With PBEsol, we obtain for cubic cobalt sulfide (CoS) in F-43m, cubic a density of 5.175 g/cm^3, an average nearest-neighbour interatomic distance of 2.117 angstrom, a cell parameter a of 4.888 angstrom and a mean distance between the cobalt site and the 4 closest atoms of 2.117 angstrom. Experimentally, CoS (P63/mmc) has a density of 5.45 g/cm³ (sulfur-rich CoS1+x, x = 0.04-0.13).

With r2SCAN, we obtain for Sr4MgS5 in I4/mmm a density of 3.433 g/cm^3, an average nearest-neighbour interatomic distance of 2.833 angstrom, a cell parameter a of 4.206 angstrom, a length of lattice vector c of 29.27 angstrom and a mean distance between the magnesium site and the 6 closest atoms of 2.875 angstrom.

Calculations on hexagonal Cd3 Se1 Te2 in P6₃mc, hexagonal with r2SCAN yield a density of 5.618 g/cm^3, an average nearest-neighbour interatomic distance of 2.747 angstrom, a cell parameter a of 4.537 angstrom, a length of lattice vector c of 22.26 angstrom and a mean distance between the cadmium site and the 4 closest atoms of 2.782 angstrom.

With r2SCAN, we obtain for BaSrPd2Zn2 in P-3m1 a density of 6.247 g/cm^3, an average nearest-neighbour interatomic distance of 2.835 angstrom, a cell parameter a of 4.436 angstrom, a length of lattice vector c of 8.871 angstrom and a mean distance between the palladium site and the 3 closest atoms of 2.561 angstrom.

With HSE06, we obtain for monoclinic barium strontium cadmium antimonide (BaSrCdSb₂) in Cm, monoclinic a density of 5.316 g/cm^3, an average nearest-neighbour interatomic distance of 3.094 angstrom, a cell parameter a of 18.16 angstrom, a lattice parameter b of 4.841 angstrom, a length of lattice vector c of 8.258 angstrom and a conventional unit-cell parameter β of 90.90 degrees.

Calculations on rhombohedral indium gallium selenide (In₃GaSe₆) in R3, rhombohedral with r2SCAN yield a density of 5.962 g/cm^3, an average nearest-neighbour interatomic distance of 2.637 angstrom, a cell parameter a of 6.828 angstrom, a length of lattice vector c of 18.38 angstrom and a mean distance between the selenium site and the 4 closest atoms of 2.733 angstrom. As measured, Ga0.5In1.5Se3 (alloy, β-In2Se3 type) has a density of 5.42 g/cm³ (X-ray density).

With r2SCAN, we obtain for cubic Ti-Ag-In compound Ti₆AgIn in Pm-3, cubic a density of 6.117 g/cm^3, an average nearest-neighbour interatomic distance of 2.627 angstrom, a cell parameter a of 5.173 angstrom and an average distance from Ti to its 14 nearest neighbors of 3.006 angstrom.

Calculations on ZnO in F-43m (-2.4% uniaxial strain along [001]) with HSE06 yield a density of 5.684 g/cm^3, an average nearest-neighbour interatomic distance of 1.977 angstrom, a shortest center-to-vertex distance in the O coordination polyhedron of 1.977 angstrom, a maximum first-shell O–neighbour separation r_max of 1.977 angstrom and an avg. transverse strain ε_T of 1.031 %. Experimentally, unstrained ZnO (hexagonal, P63mc) has a density of 5606 kg/m³, or 5.606 g/cm³ (293 K).

Calculations on monoclinic At2 Br3 Cl3 Fr3 I1 in Cm, monoclinic with r2SCAN yield a density of 5.298 g/cm^3, an average nearest-neighbour interatomic distance of 2.933 angstrom, a cell parameter a of 17.68 angstrom, a lattice parameter b of 6.607 angstrom, a length of lattice vector c of 8.766 angstrom and a conventional unit-cell parameter β of 107.0 degrees.

Calculations on CoZnSn2O6 in R3 with PBEsol yield a density of 6.714 g/cm^3, an average nearest-neighbour interatomic distance of 2.030 angstrom, a cell parameter a of 5.301 angstrom, a length of lattice vector c of 13.95 angstrom and a mean distance between the cobalt site and the 6 closest atoms of 2.111 angstrom.

Calculations on cubic Zr₂C with r2SCAN yield a density of 6.166 g/cm^3, an average nearest-neighbour interatomic distance of 2.295 angstrom, a cell parameter a of 9.428 angstrom and a mean distance between the zirconium site and the 3 closest atoms of 2.295 angstrom.

With r2SCAN, we obtain for TiMn2Ga in Fm-3m (remark: doubtful) a density of 6.630 g/cm^3, an average nearest-neighbour interatomic distance of 2.645 angstrom, a cell parameter a of 6.108 angstrom and a mean distance between the titanium site and the 8 closest atoms of 2.645 angstrom.